Simulation summary

Cs2K2HgSb2 (R-3m) was studied in r2SCAN+rVV10, where its energy of formation equals -0.6 eV per atom. tetragonal Fe2RuGa (P4/mmm) was studied in r2SCAN, where its energy of formation equals -0.1 eV per atom. monoclinic Pr2B5 (C2/c) was studied in r2SCAN, where its energy of formation equals -0.5 eV per atom. orthorhombic CaPd3B (Cmcm) was studied in r2SCAN, where its energy of formation equals -0.6 eV per atom. Cs2Na3TlO4 (P21/c) was studied in r2SCAN, where its energy of formation equals -1.3 eV per atom. tetragonal MgPd2Cu (P4/mmm) was studied in r2SCAN, where its energy of formation equals -0.5 eV per atom. orthorhombic BaCuScTe2S (Cmcm) was studied in r2SCAN+rVV10, where its energy of formation equals -1.5 eV per atom. monoclinic Cs2FeGaS4 (C2) was studied in r2SCAN+rVV10, where its energy of formation equals -1.1 eV per atom. Within r2SCAN+rVV10, monoclinic C8H22I6N2Pb (P21/c) is found to have an energy of formation of -0.3 eV per atom. triclinic BaSn2VF8 (P-1) was studied in r2SCAN+U, where its energy of formation equals -3.0 eV per atom. hexagonal UTeF (P-6m2) was studied in r2SCAN, where its energy of formation equals -2.5 eV per atom. triclinic C12H12CoN10O10S2 (P-1) was studied in r2SCAN+rVV10, where its energy of formation equals -0.2 eV per atom. KLiMnN2 (C2/m) was studied in r2SCAN, where its energy of formation equals -0.5 eV per atom. Within r2SCAN+rVV10, Ba6AsP2 (C2/m) is found to have an energy of formation of -1.1 eV per atom. Within r2SCAN, orthorhombic MgPd3Au2 (Cmmm) is found to have an energy of formation of -0.4 eV per atom. Cs2CaI3Br (Immm) was studied in r2SCAN+rVV10, where its energy of formation equals -1.9 eV per atom. tetragonal ZnZr8N4 (I4/m) was studied in r2SCAN, where its energy of formation equals -1.3 eV per atom. rhombohedral Ca3EuBr8 (R-3m) was studied in r2SCAN+rVV10, where its energy of formation equals -2.3 eV per atom. tetragonal SrMgPd2Al (I-4m2) was studied in r2SCAN, where its energy of formation equals -0.7 eV per atom. tetragonal Ca2MnRh4Ge3 (P-4m2) was studied in r2SCAN, where its energy of formation equals -0.8 eV per atom. orthorhombic Sc3Pt4Zn4 (Immm) was studied in r2SCAN, where its energy of formation equals -0.9 eV per atom. rhombohedral Ba3Ag2Al7 (R-3m) was studied in r2SCAN, where its energy of formation equals -0.2 eV per atom. ScZrPdAu (Pmm2) was studied in r2SCAN, where its energy of formation equals -0.7 eV per atom. tetragonal Ti2AuIn (P4/mmm) was studied in r2SCAN, where its energy of formation equals -0.4 eV per atom. orthorhombic TbAuAl (Pnma) was studied in r2SCAN, where its energy of formation equals -0.9 eV per atom. cubic Co2ZnAl (Fm-3m) was studied in r2SCAN, where its energy of formation equals -0.2 eV per atom. Within r2SCAN, monoclinic Sr7Au5 (C2/m) is found to have an energy of formation of -0.7 eV per atom. Sc4NbGa3 (I4/mcm) was studied in r2SCAN, where its energy of formation equals -0.6 eV per atom. Within r2SCAN, Ta3Al3C (Fd-3m) is found to have an energy of formation of -0.5 eV per atom. hexagonal NaLiCO3 (lithium sodium carbonate) (P-62m) was studied in r2SCAN, where its energy of formation equals -1.9 eV per atom. Within r2SCAN+U, orthorhombic RbNa2MoF6 (Pnnm) is found to have an energy of formation of -2.9 eV per atom. triclinic C20H24Br2N8O6S2 (P-1) was studied in r2SCAN+rVV10, where its energy of formation equals -0.3 eV per atom.